crystal & system & method & remark & result \\
\hline
free-standing (100) slab of antipolar orthorhombic (Pbca) ZrO$_2$ with 6 cation layers & hkl in the 10.1 × 5.3 × 5.1 Å cell setting, 1 NH$_3$/27 Å² adsorbed on each face & r²SCAN+rVV10 & not checked against measurements; the bare film is only metastable & energy change from the bare film (per NH3 taken up, negative if favorable) -1.588 eV \\
slab model of the cubic HfO$_2$ (100) surface (Fm-3m, free-standing, 6 cation layers) & with 1 adsorbed H$_2$O per face in a 25 Å² surface unit cell & LDA on r²SCAN+rVV10 geometries & the same calculation in r2SCAN+rVV10 missed its lab check; the film left that phase as it relaxed, and what it became depends on the search; the bare film was held to its symmetry & energy change from the bare film (per H2O taken up, negative if favorable) -4.462 eV \\